First-principles data

- CaGe2S3 (space group P-3m1): HISS frequency of the lowest Γ-point optical mode (negative values denote imaginary frequencies) -106.6 1/cm
- Ti2Ni4SnGa (space group P4/mmm): PBEsol frequency of the lowest Γ-point optical mode (negative values denote imaginary frequencies) 93.60 1/cm
- IrNi5TaTi (space group Pmm2): PBEsol frequency of the lowest Γ-point optical mode (negative values denote imaginary frequencies) 120.9 1/cm
- Co2Pd3Pt4 (space group C2/m): EAM (force field) frequency of the lowest Γ-point optical mode (negative values denote imaginary frequencies) 90.72 1/cm
- Ca5Pt4 (space group C2/m): SevenNet-0 (machine-learned potential) frequency of the lowest Γ-point optical mode (negative values denote imaginary frequencies) 44.97 1/cm
- As2Cd2Sr (space group P-3m1), under uniaxial strain of +1.6% in the [0001] direction: PBEsol+D3 frequency of the lowest Γ-point optical mode (negative values denote imaginary frequencies) 58.57 1/cm
- Ba2Na2O2S4U (space group P-1), (001) plane strained biaxially by +3%: PBEsol frequency of the lowest Γ-point optical mode (negative values denote imaginary frequencies) 76.60 1/cm, mean high-frequency relative permittivity 5.127, zero-frequency electronic refractive index (directional average) 2.264
- FeRh4Zr (space group F-43m): SevenNet-0 (machine-learned potential) frequency of the lowest Γ-point optical mode (negative values denote imaginary frequencies) -71.73 1/cm
- BaTeH6 (space group C2): WC frequency of the lowest Γ-point optical mode (negative values denote imaginary frequencies) 67.91 1/cm
- C24H12B2N4S4 (space group P-1): HSE06+D3(BJ) frequency of the lowest Γ-point optical mode (negative values denote imaginary frequencies) 36.45 1/cm
- C12H6Se6 (space group C2/c): rVV10 frequency of the lowest Γ-point optical mode (negative values denote imaginary frequencies) 30.63 1/cm
- CoH6Sn (space group R-3): PBEsol frequency of the lowest Γ-point optical mode (negative values denote imaginary frequencies) -124.4 1/cm